DFT results

We ran PET-OMAD-S (machine-learned potential) on a two-dimensional (2D) nanosheet of GeHfSSe3 (remark: doubtful: the cell and its end members may not have kept one structure) and found that its ΔE_mix vs. isostructural 2D Ge2Se3S and 2D Hf2Se3S is 72.24 meV per atom.

When a two-dimensional (2D) nanosheet of Ge3HfS2Se6 is calculated with GGA-PBE (remark: doubtful: the cell and its end members may not have kept one structure), the ΔE_mix vs. isostructural 2D Ge2Se3S and 2D Hf2Se3S is 79.27 meV per atom.